First-principles data

OsZrSr<sub>2</sub>O<sub>6</sub> [P4/mmm, tetragonal] | MACE-MPA-0 (machine-learned potential) | G<sub>H</sub>: 66.76 GPa | Hill-averaged Young's modulus: 175.7 GPa | single-crystal elastic constant C11: 253.1 GPa | single-crystal elastic constant C12: 110.4 GPa | single-crystal elastic constant C13: 98.13 GPa | single-crystal elastic constant C33: 316.4 GPa